DFT results

Compound & Space group & Theory & ρ$_{calc}$ [g cm⁻³] & Decomposition energy (negative if stable) [meV/atom] & Cohesive energy E$_c$ [eV atom⁻¹] & DOS at the Fermi level [per eV per atom] \\
\hline
Rh-Ir compound Rh$_4$Ir$_5$ & I4/mmm, no. 139 & r²SCAN & 18.13 & -1 & 6.40 & 0.94 \\